{"compound": "RbK2Au3Bi2", "space_group": "R-3m, No. 166", "method": "r²SCAN+rVV10", "density [g/cm3]": 7.91, "cohesive energy [eV/atom]": 2.82}
{"compound": "Ta3As2O10F", "space_group": "R3", "method": "r²SCAN+rVV10", "computed energy gap [eV]": 3.79}
{"compound": "Rb3TlBr6", "space_group": "R-3c, No. 167", "method": "r²SCAN+rVV10", "atomic volume [A^3/atom]": 34.6}
{"compound": "Li4BN2(N3)", "space_group": "Cmmm, No. 65", "method": "HSE06", "computed direct band gap [eV]": 3.25}
{"compound": "GdCoSi3", "space_group": "Pm-3m, No. 221", "method": "r²SCAN", "formation energy from the elements [eV/atom]": 0.07}
{"compound": "half-Heusler LiAlGe", "method": "r²SCAN", "computed direct band gap [eV]": 1.95}
{"compound": "MgSc3N3", "space_group": "Pm-3m", "method": "PBE", "formation energy from the elements [eV/atom]": -1.22}
{"compound": "FeVO4", "space_group": "Pnc2", "method": "HSE06", "computed energy gap [eV]": 2.92, "observed": "FeVO4 (P-1): optical gap = 2.1 eV"}
{"compound": "BaMn3O4", "space_group": "P21", "method": "r²SCAN+U", "formation energy from the elements [eV/atom]": -2.13}
{"compound": "La2Rh2CdH5", "space_group": "P4/mbm, No. 127", "method": "r²SCAN+D4", "computed energy gap [eV]": 0.00}
{"compound": "Mn3Pt", "space_group": "P6_3/mmc, No. 194", "method": "r²SCAN", "largest atom-resolved magnetic moment [Bohr magnetons]": 3.95, "magnetization [T]": 0.73, "Fermi-level spin polarization magnitude [%]": 22, "energy gain of the FM state over the most stable alternative spin configuration [meV per magnetic atom]": -209.5, "observed": "Mn3Pt (phase not stated): ordered moment = 3 μB (for Mn, 77 K, atomically ordered)"}
{"compound": "Ba2MoO4", "space_group": "I4/mmm, No. 139", "method": "r²SCAN", "density [g/cm3]": 6.57, "decomposition energy ΔE_d (compound minus competing phases) [meV per atom]": -18, "cohesive energy [eV/atom]": 5.71, "total density of states (TDOS) at E_F [per eV per atom]": 0.19}
{"compound": "Ba2Ni2O5", "space_group": "I41/amd", "method": "PBEsol", "atomic volume [A^3/atom]": 14.9}
{"compound": "Hf2VCo", "space_group": "Fm-3m", "method": "r²SCAN", "formation energy from the elements [eV/atom]": -0.15}
{"compound": "Ba2LuSbO6", "space_group": "Fm-3m, No. 225", "method": "HSE06", "atomic volume [A^3/atom]": 14.6}
{"compound": "BaSrMnGaO5", "space_group": "Cm, No. 8", "method": "HSE06", "HSE06 band gap reduction on ferromagnetic spin alignment [eV]": 1.81, "FM-state bandgap (HSE06) [eV]": 0.90}
{"compound": "LiAl(SO4)2", "space_group": "P-4", "system": "gap: HSE06, wavelength: 589, thickness: 500", "method": "r²SCAN with independent particles and HSE06's gap, at 589 nm", "sub-direct-gap refractive index n(589 nm)": 1.48, "optical birefringence at λ = 589 nm (provided ħω is below the direct bandgap)": 0.010}
{"compound": "MnO2", "space_group": "I4/m", "system": "transition: Néel", "method": "r²SCAN fit to orders, Monte Carlo", "Néel temperature from energy mapping [K]": 94, "observed": "Néel temperature = 24.5 K (α, bulk)"}
{"compound": "La5Ru2Pb", "space_group": "I4/mcm, No. 140", "method": "PBE", "net spin moment [μB/atom]": 0.00}
{"compound": "Ge3Sb2As2Te3", "space_group": "P1, No. 1", "method": "HSE06", "bandgap calculated with the HSE06 hybrid functional [eV]": 0.21}
{"compound": "ZrTi2N", "space_group": "Cmmm, No. 65", "method": "r²SCAN", "formation energy from the elements [eV/atom]": -1.11}
{"compound": "CaAl2O(BO3)2", "space_group": "P-6, No. 174", "method": "r²SCAN", "atomic volume [A^3/atom]": 13.1}
{"compound": "Mg2Cu", "space_group": "Cmce", "system": "no spin", "method": "r²SCAN", "density [g/cm3]": 3.21, "cohesive energy [eV/atom]": 2.39, "total density of states (TDOS) at E_F [per eV per atom]": 0.381}
{"compound": "NiMn2Cr2O8", "space_group": "Imm2, No. 44", "method": "r²SCAN", "largest atom-resolved magnetic moment [Bohr magnetons]": 2.58, "magnetization [T]": 0.84, "energy gain of the FM state over the most stable alternative spin configuration [meV per magnetic atom]": -53}
{"compound": "Na3VS4", "space_group": "I-43m, No. 217", "method": "PBE", "formation energy from the elements [eV/atom]": -1.03}
{"compound": "Cs2Ba2V3F12", "space_group": "P-3, No. 147", "method": "r²SCAN+rVV10", "density [g/cm3]": 5.21, "decomposition energy ΔE_d (compound minus competing phases) [meV per atom]": 38, "cohesive energy [eV/atom]": 5.08}
{"compound": "KCdAs", "space_group": "P4/nmm, No. 129", "method": "PBE", "atomic volume [A^3/atom]": 28.4}
{"compound": "GeMo2Si3N8", "space_group": "P3m1", "method": "HSE06", "computed direct band gap [eV]": 2.08}
{"compound": "ZnAl2Te4", "space_group": "I-4", "method": "DD-r²SCANH with spin-orbit coupling", "computed energy gap [eV]": 2.46}
{"compound": "Ni5Be4B", "space_group": "P4/m, No. 83", "method": "r²SCAN", "formation energy from the elements [eV/atom]": -0.38}
{"compound": "Cs4SnSeCl4", "space_group": "C2/m, No. 12", "method": "r²SCAN+rVV10", "formation energy from the elements [eV/atom]": -1.88}
{"compound": "Hg2MnF6", "space_group": "P-31m, No. 162", "method": "r²SCAN+U", "density [g/cm3]": 7.16, "decomposition energy ΔE_d (compound minus competing phases) [meV per atom]": 74}